- amorphous InGaZnO4, H atom (neighbours Zn at 1.72 Å (which has 3 O), Zn at 1.81 Å (4 O); nearest O at 2.46 and 2.49 Å; H at 2.21 Å) with the most spin in its sphere at an O vacancy holding two H (charge +1; as two H on metals; the missing O was bonded to 1 Ga and 3 Zn; nearest metals Zn at 1.8 Å, Zn at 1.9 Å, Zn at 2.6 Å, Ga at 3.1 Å and In at 3.4 Å): HSE06 on r2SCAN geometries (remark: a learned potential made the glass; the structure isn't a minimum in HSE06; this form is never the stable one in HSE06) net s spin on the atom (in its PAW sphere) 0.215 electrons